DFT results

| formula | space group | method | LiTaO3–LiNbO3 mixing energy (R3c endmembers as reference) [meV atom⁻¹] |
|---|---|---|---|
| Li2TaNbO6 (lithium tantalum niobium oxide) | R3, #146 | PBE | 2.257 |